According to B2GP-PLYP-D3(BJ)//ωB97X-D3(BJ), the gas-phase dissociative electron attachment e⁻ + SnPhCl3 → SnCl3 + Ph⁻ (remark: not checked against measurements) has a thermochemical onset at 0 K of 2.31 eV.
According to ωB97M-V//ωB97X-D3(BJ), the gas-phase ion-pair formation e⁻ + iPrCpH → C8H11⁺ (SMILES C[C](C)C1=CC=CC1) + H⁻ + e⁻ (parent molecule: 1-isopropylcyclopentadiene) (remark: not checked against measurements) has a thermochemical onset at 0 K of 8.79 eV.
At the B2GP-PLYP-D3(BJ)//ωB97X-D3(BJ) level, the gas-phase dissociative electron attachment e⁻ + GeH3Et → GeH3 + C2H5⁻ (remark: not checked against measurements) shows a thermochemical onset at 0 K of 3.49 eV.
At the B2GP-PLYP-D3(BJ)//ωB97X-D3(BJ) level, CH$_2$CN⁺ formation from gas-phase CH$_2$FCN (e⁻ + CH$_2$FCN → CH$_2$CN⁺ + F + 2e⁻) (parent molecule: fluoroacetonitrile) (remark: this method's mean absolute error is over its lab check's limit) shows a thermochemical onset at 0 K of 14.34 eV.
At the CCSD(T)//ωB97X-D3(BJ) level, the electron-impact fragmentation of IrF$_2$Cl$_2$ gas into the cation IrF$_2$Cl⁺ and the atomic anion Cl⁻ (remark: not checked against measurements; a ground state's spin is unsure) shows a thermochemical onset at 0 K of 9.39 eV.
At the CCSD(T)//ωB97X-D3(BJ) level, the gas-phase dissociative electron attachment e⁻ + Si(NMe2)(OMe)2 → Si(OMe)2 + NMe2⁻ (remark: not checked against measurements) shows a thermochemical onset at 0 K of 1.45 eV.
According to r2SCAN-D4//ωB97X-D3(BJ), the gas-phase dissociative electron attachment e⁻ + P(vinyl) → P + C2H3⁻ (remark: not checked against measurements) has a thermochemical onset at 0 K of 3.02 eV.
According to CCSD(T)//ωB97X-D3(BJ), ion-pair dissociation of gaseous Mg(OAc) into Mg⁺ and OAc⁻ by electron impact (remark: not checked against measurements) has a thermochemical onset at 0 K of 8.08 eV.
According to B2GP-PLYP-D3(BJ)//ωB97X-D3(BJ), the gas-phase dissociative ionization e⁻ + HfCp2Me2 → HfCpMe2 + Cp⁺ + 2 e⁻ (remark: not checked against measurements) has a thermochemical onset at 0 K of 12.87 eV.
At the r2SCAN-D4//ωB97X-D3(BJ) level, the gas-phase dissociative electron attachment e⁻ + MgCp(SH) → Mg(SH)⁻ + Cp (remark: not checked against measurements) shows a thermochemical onset at 0 K of 2.17 eV.
According to B2GP-PLYP-D3(BJ)//ωB97X-D3(BJ), the gas-phase dissociative electron attachment e⁻ + Ir(SiH3) → Ir⁻ + SiH3 (remark: not checked against measurements) has a thermochemical onset at 0 K of 1.63 eV.
At the ωB97M-V//ωB97X-D3(BJ) level, the EI fragmentation RhF(CO)$_3$ + e⁻ → [CO]⁺ + RhF(CO)$_2$ + 2e⁻ (gas phase) (remark: not checked against measurements) shows a thermochemical onset at 0 K of 15.41 eV.
According to PBE0-D3(BJ)//ωB97X-D3(BJ), the reaction TiF$_3$(g) + e⁻ → TiF$_2$⁻(g) + F(g) (remark: not checked against measurements) has a thermochemical onset at 0 K of 5.37 eV.
According to ωB97M-V//ωB97X-D3(BJ), the reaction HfHCl$_2$(g) + e⁻ → HfHCl(g) + Cl⁻(g) (remark: not checked against measurements; spin-contaminated) has a thermochemical onset at 0 K of 1.72 eV.
At the B2GP-PLYP-D3(BJ)//ωB97X-D3(BJ) level, the gas-phase ion-pair formation e⁻ + InH(NMe3) → In(NMe3)⁺ + H⁻ + e⁻ (remark: not checked against measurements) shows a thermochemical onset at 0 K of 6.65 eV.
At the PBE0-D3(BJ)//ωB97X-D3(BJ) level, the CH3CHF⁻ + CH3 channel of dissociative attachment to CH3CHFCH3 in the gas phase (parent molecule: 2-fluoropropane) (remark: not checked against measurements) shows a thermochemical onset at 0 K of 3.87 eV.
At the CCSD(T)//ωB97X-D3(BJ) level, the gas-phase dissociative ionization e⁻ + YCl2(OMe) → YCl2⁺ + OCH3 + 2 e⁻ (remark: not checked against measurements) shows a thermochemical onset at 0 K of 11.80 eV.
At the PBE0-D3(BJ)//ωB97X-D3(BJ) level, the gas-phase ion-pair formation e⁻ + BH(CO) → BH⁻ + CO⁺ + e⁻ (remark: not checked against measurements) shows a thermochemical onset at 0 K of 16.19 eV.
According to B2GP-PLYP-D3(BJ)//ωB97X-D3(BJ), the gas-phase ion-pair formation e⁻ + HiPr-fmd → CH3CHNHCHNCH(CH3)2⁺ + CH3⁻ + e⁻ (parent molecule: N,N'-diisopropylformamidine) (remark: not checked against measurements) has a thermochemical onset at 0 K of 9.12 eV.
According to r2SCAN-D4//ωB97X-D3(BJ), the polar dissociation of an isolated GeF(NH$_2$) molecule to GeF⁺ and NH$_2$⁻ by electron impact (remark: not checked against measurements) has a thermochemical onset at 0 K of 10.87 eV.
According to ωB97M-V//ωB97X-D3(BJ), the reaction GaClBr(g) + e⁻ → GaBr(g) + Cl⁻(g) (remark: not checked against measurements) has a thermochemical onset at 0 K of -1.55 eV.
According to ωB97M-V//ωB97X-D3(BJ), the gas-phase dissociative electron attachment e⁻ + MoOCl(NEt2) → MoCl(NEt2) + O⁻ (remark: not checked against measurements; a ground state's spin is unsure) has a thermochemical onset at 0 K of 4.97 eV.
At the CCSD(T)//ωB97X-D3(BJ) level, electron-attachment-induced OH loss from gas-phase ReO$_2$(OH) giving ReO$_2$⁻ (remark: not checked against measurements; some of this molecule's thresholds have a large triples correction) shows a thermochemical onset at 0 K of 2.75 eV.
At the B2GP-PLYP-D3(BJ)//ωB97X-D3(BJ) level, the gas-phase dissociative ionization e⁻ + GeF2(NH2) → GeF(NH2)⁺ + F + 2 e⁻ (remark: not checked against measurements) shows a thermochemical onset at 0 K of 12.76 eV.